At the HSE06+D3 level, scandium oxychloride (ScOCl) [Pmmn] (remark: doubtful) shows an electron effective mass of 1.75 m_0.

At the r2SCAN+D3(BJ) level, a 2D sheet of Hf3Zr2S5Se5 [Cm] (2-layer-thick film) (remark: doubtful) shows an electron effective mass of 0.43 m_0.

According to DFT-PBEsol, Li2SnF6 [P321] has an electron effective mass of 0.78 m_0.

According to DFT-PBEsol, YBiC3N6 [R3c] has an electron effective mass of 1.15 m_0.

At the DFT-r2SCAN level, IrSbTe [Pca21] shows an electron effective mass of 0.70 m_0.

According to DFT-PBEsol, CsRb3Tl2Cl10 [Pmm2] has an electron effective mass of 0.56 m_0.

According to HISS, InAl2NP2 [I-4m2] has an electron effective mass of 0.17 m_0.

According to DFT-r2SCAN, a 2D sheet of vanadyl phosphate (VPO5) [P4/nmm] (2-layer-thick film) has an electron effective mass of 2.16 m_0.

At the DFT-r2SCAN level, KScSeTe [R3m] shows an electron effective mass of 0.69 m_0.

At the DFT (LDA) level, a 2D sheet of cobalt(III) chloride (CoCl3) [R-3] (2-layer-thick film) (remark: doubtful) shows an electron effective mass of 7.18 m_0.

At the DFT-HSE06 level, MgZn2SSe2 [I-4m2] shows an electron effective mass of 0.18 m_0.

At the SG4 level, LiCuHPS4 [P1] (remark: doubtful) shows an electron effective mass of 0.68 m_0.